gallium zinc oxide (amorphous, 5 Ga per 1 Zn), Zn atom (bonded to 4 O; 2.81 Å from the defect) at an O vacancy (charge 0; the missing O was bonded to 3 Ga; nearest metals Ga at 1.6 Å, Ga at 1.7 Å, Ga at 2.1 Å, Zn at 2.8 Å and Ga at 3.0 Å) by HSE06 on r2SCAN geometries (remark: such values missed their lab check; a learned potential made the glass) => C_Q(⁶⁷Zn) 17.3 MHz
c-boron nitride, zinc hopping between interstitial positions, path: the lowest for long-range travel, charge 0 by DFT (r2SCAN) (remark: not checked against measurements) => ΔP_min, lowest principal value of the transition-state elastic dipole tensor less the orientational average of the ground-state one (P > 0 for expansion) -24.5 eV, middle principal value of the elastic dipole difference between the transition state and the orientational average of the ground state, positive for expansion -4.8 eV, largest principal value of the saddle-point elastic dipole tensor relative to the orientationally averaged ground-state dipole tensor (positive for lattice expansion) 15.9 eV